According to DFT (r2SCAN), hexagonal CaLa4Si3O13 (P63) has a bulk elastic modulus of 122 GPa.
According to hybrid DFT (HSE06), trigonal SrVTeO6 (P312) has a theoretical minimum direct band gap of 3.06 eV and a theoretical electronic band gap E_g with SOC included of 3.00 eV.
At the HSE06 with spin-orbit coupling level, orthorhombic barium triselenide (Aea2) shows a m*_DOS,e (n side) of 1.40 mₑ and a theoretical E_g^dir − E_g of 0.00 eV.
According to DFT (r2SCAN), orthorhombic Hf2NbC3 (Immm) has a cell volume per atom of 12.0 A^3/atom.
According to r2SCAN+rVV10, monoclinic Ge2AsTe6 (C2/c) has a ρ of 6.40 g/cm³, an E_compound − E_competing phases of 96 meV/atom, an atomization energy per atom of 2.85 eV per atom and a DOS at E_F of 0.42 per eV per atom.
At the HSEsol level, cubic thallium tantalum selenide (I-43m) shows a magnetic moment per atom of 0.00 μB/atom.
According to Boltzmann equation in r2SCAN, with Cd's mass set to 200.6, CdGa4As4S (R3m) (temperature: 300, mass of: Cd, mass: 200.6) has a coherence fraction κ_C/(κ_P + κ_C) at 300 K from r2SCAN BTE calculations with one element's mass modified of 1.00 %, a Γ_4ph/Γ_total of heat-carrying phonons at 300 K (r2SCAN, BTE, mass of one element changed) of 12.0 %, a κ-weighted median phonon MFP at 300 K with mass substitution on one element (Boltzmann transport, r2SCAN meta-GGA) of 62.9 nm, a lattice thermal conductivity along the a axis at 300 K from the Boltzmann transport equation in r2SCAN with the atomic mass of one element changed of 16.84 W/m-K, a b-direction κ_ph at 300 K from the Peierls–Boltzmann equation at the r²SCAN level, with one element assigned a different atomic mass of 16.84 W/m-K and a κ_ph ∥ c (300 K, phonon BTE, DFT-r2SCAN, modified mass for one element) of 5.15 W/m-K.
At the DFT (r2SCAN) level, orthorhombic Na2Ga2GeS6 (Fdd2) shows an ε_elec from r2SCAN of 4.28.
At the DFT (PBEsol) level, orthorhombic TiIrGe (Pnma) shows an Allen–Dynes logarithmic average frequency of 14.3 meV, a London penetration depth λ_L in the clean limit of 101 nm, an intrinsic coherence length ξ_0 of 27 nm, a superconducting gap variation over the Fermi surface of 28 % and a λ × mean-squared phonon energy of 257 meV².
According to DFT (r2SCAN), the (131) surface of LaPtSi2 (Cmcm) has a work function of 3.77 eV.
At the r2SCAN with independent particles and HSE06's gap, where absorption reaches 1 per μm level, orthorhombic tetraindium triselenide (Pnnm) shows an optical absorption edge taken at α = 1 μm⁻¹ of 0.64 eV.
According to DFT (r2SCAN), hexagonal Ir2Si3(20-21) (P63/mmc) has a γ_surf of 1.53 J/m^2.
According to the Boltzmann equation for a metal (r2SCAN, scaled by Ziman's formula, with PBEsol's spin-orbit correction), tetragonal Ta2Mo (I4/mmm) has a ρ_ph(77 K) from Ziman's formula (r2SCAN, with any SOC correction) of 2.21 micro-ohm cm.
At the DFT (r2SCAN) level, the (110) surface of Bi2(SO4)3 (C2/c) shows a γ_surf of 0.35 J/m^2.
According to r2SCAN+U, tetragonal Ga2VO4 (P4122) has a shear modulus G of 83 GPa and a tensile modulus of 220 GPa.
At the Boltzmann equation in r2SCAN+U level, alpha-cupric iodate (remark: without scattering by spins) shows a lattice thermal conductivity anisotropy κ_max/κ_min at 300 K (r2SCAN+U) of 1.84, a lattice thermal conductivity along the least conductive direction at 300 K (r2SCAN+U) of 1.18 W/m-K and an orientation-averaged phonon thermal conductivity at T = 300 K from r²SCAN+U Boltzmann transport calculations of 1.60 W/m-K.
At the DFT (r2SCAN) level, tetragonal Sc2MgSi2 (P4/mbm) shows a ρ of 3.04 g/cm³, an E_compound − E_competing phases of -11 meV/atom, an atomization energy per atom of 4.53 eV per atom and a DOS at E_F of 0.31 per eV per atom.
According to DFT (r2SCAN), monoclinic Zr8C2N3(310) (C2/m) has a work function of 3.32 eV.
At the DFT (r2SCAN) level, rhombohedral Zr3N2 (R-3c) shows a London magnetic penetration depth of the defect-free crystal (r2SCAN plus any SOC correction) of 75 nm, a ξ_0 (clean limit, r2SCAN + any SOC correction) of 1354 nm, a r2SCAN λ⟨ω²⟩ with spin-orbit correction where applied of 429 meV² and an Allen–Dynes logarithmic average frequency of 26.2 meV.
According to r2SCAN+rVV10, with independent particles, As5Se8 (F-43m) has a 248 nm k value of the film of 2.56 and an index of refraction of the film at 248 nm of 1.90.
At the TASK level, orthorhombic AgCdF3 (Pnma) shows an excess of the minimum direct energy gap over E_g (DFT, TASK functional) of 0.06 eV.
In experiments on ZnSe0.5Te0.5 (alloy, F-43m), the band gap is 2.12 eV. At the hybrid DFT (HSE06) level, tetragonal Zn2TeSe (I-42d) shows a theoretical VBM–CBM gap of 2.13 eV.
According to DFT (r2SCAN), ScC (I4/mmm) has a magnetic moment per atom of 0.00 μB/atom.
At the DFT (r2SCAN) level, rhombohedral CaCu3S3(11-26) (R-3) shows a work function of 5.14 eV.